DFT results

HSE gives Ir1 O1 P1 Pa1 (P4/nmm) a calculated band gap of 0.0 eV.
HSE predicts that C$_{12}$H$_{12}$Cl$_{4}$N$_{2}$Pd (P$\bar{1}$) has a calculated band gap of 2.3 eV.
HSE gives Cr1 F8 Na1 Sr2 (P2$_{1}$/c) a calculated band gap of 6.0 eV.
HSE gives Co1 O12 P4 (P2$_{1}$) a calculated band gap of 1.4 eV.
HSE gives Fr1 K1 Se5 (Cm) a calculated band gap of 1.8 eV.
HSE gives Ba2 O6 Pd1 Sc1 (Fm$\bar{3}$m) a calculated band gap of 0.0 eV.
HSE gives Fe1 Gd1 H6 Na1 (F$\bar{4}$3m) a calculated band gap of 3.8 eV.
HSE predicts that Mn1 O6 Ra2 Zr1 (Fm$\bar{3}$m) has a calculated band gap of 3.2 eV.
r²SCAN+rVV10 gives Ag2 Hg1 Si1 Te4 (I$\bar{4}$2m) a calculated band gap of 0.2 eV.
HSE predicts that C$_{20}$H$_{30}$N$_{8}$O$_{8}$ (P$\bar{1}$) has a calculated band gap of 3.1 eV.
HSE predicts that CaNiSi (C2/m) has a calculated band gap of 0.0 eV.
HSE predicts that S7 Sr1 V4 (P2$_{1}$/c) has a calculated band gap of 1.0 eV.